{"compound": "Pd2RhMg6", "space_group": "No. 164", "method": "r²SCAN", "volume-normalized absorption cross section of a small nanosphere in water (400–700 nm) [μm²/μm³]": 23, "volume-normalized absorption cross section of a small nanosphere in water (700–1350 nm) [μm²/μm³]": 4.3}
{"compound": "BaCa2Zn2", "space_group": "Cmmm", "method": "r²SCAN", "orbital-resolved DOS at EF for Ba 5d (eV⁻¹ per Ba atom)": 1.19, "orbital-resolved DOS at EF for Ca 3d (eV⁻¹ per Ca atom)": 0.70, "orbital-resolved DOS at EF for Zn 3d (eV⁻¹ per Zn atom)": 0.006}
{"compound": "TiF4", "space_group": "No. 2", "method": "r2SCAN+rVV10", "C44 [GPa]": 9.3, "C55 [GPa]": 21.0, "C66 [GPa]": 6.5, "C14 [GPa]": -4.9, "C15 [GPa]": -0.7, "C16 [GPa]": 0.1}
{"compound": "CaCrC", "space_group": "P4/nmm", "method": "r2SCAN+SOC", "μ_orb of Cr (spins ∥ c) [Bohr magnetons]": -0.007, "orbital contribution to the Cr magnetic moment with spins oriented along the a axis [Bohr magnetons]": -0.011}
{"compound": "AuAgSe4", "space_group": "No. 13", "method": "r²SCAN", "E_above_hull [meV atom⁻¹]": 5, "cohesive energy Ec [eV per atom]": 2.83, "volumetric mass density [g/cm^3]": 7.17, "ΔHf (incl. SOC) [eV per atom]": -0.104}
{"compound": "Ca2SnO4", "space_group": "Pbam", "method": "r²SCAN", "average Bader volume of Ca [Å^3]": 11.7, "average Bader volume of Sn [Å^3]": 10.4, "average Bader volume of O [Å^3]": 14.4}
{"compound": "Sc6NiCu5", "space_group": "Cmmm", "method": "r²SCAN", "orbital-resolved DOS at EF for Sc 3d (eV⁻¹ per Sc atom)": 0.72, "orbital-resolved DOS at EF for Ni 3d (eV⁻¹ per Ni atom)": 0.37, "orbital-resolved DOS at EF for Cu 3d (eV⁻¹ per Cu atom)": 0.11}
{"compound": "C14H20CoN18S2", "space_group": "No. 2", "method": "r2SCAN+rVV10", "C11 [GPa]": 20.3, "C12 [GPa]": 8.2, "C13 [GPa]": 13.0, "C22 [GPa]": 20.9, "C23 [GPa]": 12.9, "C33 [GPa]": 35.6}
{"compound": "NiSc2TiO6", "space_group": "R3", "method": "r2SCAN+U", "antiferromagnetic-to-paramagnetic transition temperature [K]": 3.6, "TMF [K]": 4.3, "ΘCW [K]": -0.43, "energy span of the magnon dispersion [meV]": 1.4, "largest spin-wave velocity [km s⁻¹]": 0.45}
{"compound": "HfPt6Zn", "space_group": "P4/mmm", "method": "r²SCAN", "ħω_p (intraband, unscreened) [eV]": 4.53, "minimum principal-axis bare plasma energy ħω_p,min [eV]": 4.26, "energy of the lowest-lying plasmon [eV]": 21.77, "solar absorptance of an opaque sample [%]": 41, "fraction of daylight transmitted by a 10-nm-thick film [%]": 14, "hyperbolic window width [eV]": 0.00}
{"compound": "BaGe2F6", "space_group": "No. 15", "method": "r2SCAN+SOC", "band gap Eg including spin-orbit coupling (r2SCAN) [eV]": 4.65}
{"compound": "Sc6FeSn2", "space_group": "P-62m", "method": "r²SCAN", "number of electrons in occupied 5p states per Sn atom": 3.5, "occupied Sn 5p band centre relative to EF [eV]": -2.23}